Calculated properties

Crystal	Space group	System	Functional	Remark	Result
Ti₆RhZn₅	No. 71	-	r2SCAN meta-GGA	-	elastic stiffness constant C44 75.2 GPa; elastic stiffness constant C55 20.2 GPa; elastic stiffness constant C66 95.4 GPa
Ba₂CoPdO₆	No. 12	-	r2SCAN+U	-	relative change in magnetic moment per unit volumetric strain, (dM/M)/(dV/V) 0.25; bulk modulus 111 GPa
Ti₃Rh₃Ga₂	No. 160	-	r2SCAN meta-GGA	metallic, and in good metals electrons carry most of the heat	Pugh ratio (K/G) 2.03; speed of longitudinal sound waves 5.99 km/s; transverse elastic wave velocity vt 3.27 km/s; vm 3.64 km/s; Debye temperature θD 445 K; minimal lattice thermal conductivity (k_min) 1.2 W/m·K
Na₂CoO₃	No. 12	-	r2SCAN+U	-	Co 3d orbital occupancy per atom 6.9; Co 3d-band center vs. VBM (occupied states) -3.33 eV; O 2p orbital occupancy per atom 5.0; O 2p-band center vs. VBM (occupied states) -2.47 eV
SrFe2C2	I4/mmm	-	r2SCAN meta-GGA	-	mean Bader charge on strontium atoms 1.37 e; mean Bader charge on iron atoms 0.64 e; mean Bader charge on carbon atoms -1.32 e
Na₃LaNd₂Se₆	No. 12	-	r2SCAN+rVV10	-	first-neighbor distance r(Nd–Se) 2.96 Å; first-neighbor distance r(La–Se) 3.00 Å; first-neighbor distance r(Na–Se) 3.02 Å
Sr2Zn3InGa4	P-4m2	-	r2SCAN meta-GGA	-	volume 21 Å3/atom
KNa₂In₃Cl₆	No. 12	-	r2SCAN+rVV10 shifted to the HSE06 gap	-	refractive index at 589 nm in a direction 34° from the a axis 2.01; refractive index n along [010] at λ = 589 nm 2.04; refractive index at 50° from [001] at a wavelength of 589 nm 2.04
Ti₂SbSe₂	No. 166	-	r2SCAN+rVV10	-	magnitude of ms(Ti) with SOC 0.51 μ_B
Cs₃NaPt₂(CN)₈·3H₂O	No. 15	-	r2SCAN+rVV10	-	ΔE(VB1–VB2) 0.00 eV
BiSAt	P21/m	-	r2SCAN+rVV10	-	electron effective mass along b 0.15 m_0; effective electron mass at 16° to the [101̄] direction 0.24 m_0; effective electron mass at 19° to the [101] direction 1.3 m_0
CaLaAsTe	No. 160	-	r2SCAN+rVV10 shifted to the HSE06 gap	-	ordinary refractive index at 589 nm 3.79; c-axis refractive index at 589 nm 3.80
Sc₂PtCu	No. 225	-	r2SCAN meta-GGA	-	imaginary part of the interband dielectric function at 0.5 eV 79; imaginary part of the interband dielectric function at 0.75 eV 49; imaginary part of the interband dielectric function at 1 eV 21; imaginary part of the interband dielectric function at 1.25 eV 9.7; imaginary part of the interband dielectric function at 1.5 eV 6.0; imaginary part of the interband dielectric function at 2 eV 5.2
Zr₂CrCoIr₂Al₂	No. 115	-	r2SCAN meta-GGA	-	resistivity–mean free path product along the worst axis 110 ×10⁻¹⁶ Ω m²; transport spin polarization Pt 33 %
Y₄FeZn	No. 15	-	r2SCAN meta-GGA	-	Y 4d projected DOS at the Fermi level (states/eV per Y atom) 0.66; Fe 3d projected DOS at the Fermi level (states/eV per Fe atom) 0.63; Zn 3d projected DOS at the Fermi level (states/eV per Zn atom) 0.008
HfTiC	No. 12	-	r2SCAN meta-GGA	-	calculated band gap with SOC 0.00 eV
SrAg₃F₆	No. 65	-	r2SCAN shifted to the HSE06 gap	-	refractive index na at 589 nm 1.28; refractive index n along [010] at λ = 589 nm 1.88; c-axis refractive index at 589 nm 1.12
Li₃OsH₇	No. 8	-	r2SCAN meta-GGA	-	mh* along a 3.5 m_0; hole effective mass along the b axis 6.0 m_0
garnet-type Na₃Li₃Cr₂F₁₂	-	-	r2SCAN+U	-	avg. Bader vol. (Na) 8.2 Å³; avg. Bader vol. (Li) 2.9 Å³; avg. Bader vol. (Cr) 7.5 Å³; avg. Bader vol. (F) 15.1 Å³
CaLa₂GeO₆	No. 148	-	r2SCAN meta-GGA	-	electron eff. mass (ab plane) 7.2 m_0; me* along c 9.0 m_0
Ni₄AuAl₅	No. 123	-	r2SCAN meta-GGA	-	resistivity–mean free path product along the worst axis 11.7 ×10⁻¹⁶ Ω m²
La₄CoMn₃O₁₂	No. 2	-	r2SCAN+U	-	La 5d projected DOS at the Fermi level (states/eV per La atom) 0.001; La 4f projected DOS at the Fermi level (states/eV per La atom) 0.001; Co 3d projected DOS at the Fermi level (states/eV per Co atom) 0.003; Mn 3d projected DOS at the Fermi level (states/eV per Mn atom) 0.055; O 2p projected DOS at the Fermi level (states/eV per O atom) 0.012
Ba₂Pd₄Sb₃P	No. 115	-	r2SCAN meta-GGA	-	ħω_p (intraband, unscreened) 3.97 eV; lowest bare plasma energy over all polarisations 1.64 eV; lowest bulk plasmon energy 12.15 eV; plasmonic FOM (−Re ε/Im ε) at 633 nm 0.66; solar absorptance of an opaque sample 42 %; visible light transmittance of a 10 nm film 56 %
Rb3TlO3	P21/c	-	r2SCAN meta-GGA	-	Pugh ratio (K/G) 3.29; speed of longitudinal sound waves 2.99 km/s; transverse elastic wave velocity vt 1.39 km/s; vm 1.57 km/s; Debye temperature θD 164 K; minimal lattice thermal conductivity (k_min) 0.40 W/m·K
NiCuZn5	P4/mmm	-	r2SCAN meta-GGA	-	reflectance dip wavelength 520 nm; dip reflectivity R_dip 54 %
Ca7Sb3N2	Cmmm	121Sb Mössbauer spectrum	r2SCAN meta-GGA	-	average isomer shift relative to InSb 1.14 mm/s
TlBa₂PuF₈	No. 119	-	r2SCAN+U	-	magnetization 0.26 T
C₁₄H₂₄Br₃CoN₄	No. 2	-	HSE06 hybrid DFT	-	calculated lowest direct bandgap 2.56 eV; calculated band gap with SOC 2.38 eV
AgInZrSe₃	No. 11	-	r2SCAN+rVV10	-	density of states effective mass for electrons 4.0 m_0; effective density of states in the conduction band at 300 K 2e+20 cm^-3; energy difference between the first and second conduction bands 0.14 eV; mh* 0.42 m_0; density-of-states mass md* for holes 0.43 m_0; effective valence band density of states (300 K) 7.1e+18 cm^-3
LaSn₂Sb	No. 123	-	r2SCAN+rVV10	-	abs. cross section per particle volume (small sphere in water, 400–700 nm) 14 μm²/μm³; abs. cross section per particle volume (small sphere in water, 700–1350 nm) 3.0 μm²/μm³
magnesium titanate (MgTiO₃)	No. 2	-	r2SCAN + spin-orbit coupling	-	valence-band spin splitting Δv 0.00 meV; valence-band spin-splitting coefficient α 0.00 eV Å; conduction-band spin splitting Δc 0.00 meV; conduction-band spin-splitting coefficient α 0.00 eV Å
TaNb4W4	I4/mmm	-	r2SCAN meta-GGA	-	reflectivity (450 nm) 54 %; reflectivity (550 nm) 56 %; reflectivity (633 nm) 58 %; reflectivity (650 nm) 58 %